Calculated properties

We ran PBEsol on HSE06 geometries on an O vacancy with added 2 H (charge +2; 0.9 Å into the monoclinic HfO2 from the interface; nearest its centre are H at 1.0 Å, O at 1.8 Å and Hf at 1.9 Å) in a stack of m-HfO2(001) on a-SiO2 (remark: atoms' shifts narrowly missed their lab check; one small model of the interface) and found that its defect-induced O 1s BE shift without final-state effects (one atom 3.0 Å from the defect center, maximum signed value of the 3 site types there) is 0.90 eV, its defect-induced O 1s BE shift in the initial-state approximation (one atom, 3.4 Å from the defect center) is 0.94 eV, its defect-induced Hf 4f BE shift in the initial-state approximation (one atom, 3.4 Å from the defect center) is 0.51 eV, its initial-state O 1s core-level shift (CLS) in binding energy due to the defect for a single atom at 3.5 Å from its centre (lower in value of 2 inequivalent sites there) is 0.48 eV, its initial-state ΔBE(O 1s) due to the defect (single atom, higher ΔBE of 2 site types 3.5 Å from defect center) is 0.58 eV and its defect-induced O 1s BE shift in the initial-state approximation (one atom, 3.6 Å from the defect center) is 0.57 eV. When interstitial H (charge +1; 0.5 Å into the amorphous SiO2 from the interface; nearest its centre are H at 0.0 Å, O at 1.0 Å and O at 1.5 Å) in a stack of SiO2 on 4H-SiC(1-100) is calculated with PBEsol on HSE06 geometries (remark: atoms' shifts narrowly missed their lab check; one small model of the interface), the defect-induced O 1s BE shift in the initial-state approximation (one atom, 2.8 Å from the defect center) is 0.82 eV, the defect-induced O 1s BE shift in the initial-state approximation (one atom, 2.9 Å from the defect center) is 0.69 eV, the defect-induced Si 2p BE shift in the initial-state approximation (one atom, 3.0 Å from the defect center) is 0.68 eV, the defect-induced O 1s BE shift in the initial-state approximation (one atom, 3.0 Å from the defect center) is 0.52 eV, the defect-induced C 1s BE shift in the initial-state approximation (one atom, 3.0 Å from the defect center) is 0.57 eV and the defect-induced Si 2p BE shift in the initial-state approximation (one atom, 3.1 Å from the defect center) is 0.62 eV. We ran PBEsol on HSE06 geometries on a regular Si-Si bond with added H (charge 0; spin moment 1 μB; 0.5 Å into the Si from the interface; nearest its centre are Si at 0.7 Å, O at 1.3 Å and O at 1.9 Å) in a stack of SiO2 on Si(001) (model 3) (remark: atoms' shifts narrowly missed their lab check; one small model of the interface; the passivant doesn't stay bonded at the defect; the named bond stays whole, and another breaks) and found that its defect-induced O 1s BE shift in the initial-state approximation (one atom, 3.4 Å from the defect center) is -0.02 eV, its defect-induced Si 2p BE shift in the initial-state approximation (one atom, 3.5 Å from the defect center) is 0.08 eV, its defect-induced O 1s BE shift in the initial-state approximation (one atom, 3.7 Å from the defect center) is 0.06 eV, its defect-induced O 1s BE shift in the initial-state approximation (one atom, 3.9 Å from the defect center) is 0.03 eV, its defect-induced Si 2p BE shift in the initial-state approximation (one atom, 4.0 Å from the defect center) is 0.09 eV and its defect-induced Si 2p BE shift in the initial-state approximation (one atom, 4.2 Å from the defect center) is -0.46 eV.